Simulation summary

[r²SCAN on r²SCAN+rVV10 geometries] a free-standing (100) film of 7 cation layers cut from antipolar orthorhombic (Pbca) HfO2, indexed on a 10.0 × 5.2 × 5.0 Å cell, bare (remark: not checked against measurements): abs. face-to-face vacuum-level offset = 0.18 eV
[r²SCAN on r²SCAN+rVV10 geometries] unsupported 8-cation-layer Hf₀.₅Zr₀.₅O₂ (101) slab cleaved from the centrosymmetric orthorhombic Pbcn phase, indexed with a = 4.9 Å, b = 5.7 Å, c = 5.2 Å, alternating Hf/Zr layers, no adsorbates (remark: not checked against measurements; it may have no barrier to the lower form; only metastable): abs. face-to-face vacuum-level offset = 0.06 eV
[r²SCAN+rVV10] antipolar Pbca ZrO₂ (201) slab in vacuum (8 cation layers), indexed with a = 10.1 Å, b = 5.3 Å, c = 5.1 Å, coverage of 6 H₂O per 75 Å² on each surface (remark: not checked against measurements; some molecules are loosely bound and turn easily; sensitive to the arrangement of H): abs. face-to-face vacuum-level offset = 0.00 eV, ionization potential change ΔI compared with the bare slab (bulk valence band top to vacuum level, both faces averaged) = 0.71 eV
[r²SCAN on r²SCAN+rVV10 geometries] a free-standing (001) film of 6 cation layers cut from α-PbO2-type (Pbcn) TiO2, indexed on a 4.5 × 5.5 × 4.9 Å cell, 2×1 cell, with 5 H2O taken up on each face per 50 Å² cell (remark: not checked against measurements; some molecules are loosely bound and turn easily; sensitive to the arrangement of H): abs. face-to-face vacuum-level offset = 0.01 eV